Formula; Space group; Theory; Net moment [μB per atom]
KTl2TcBr8; #10; r²SCAN+rVV10; 0.17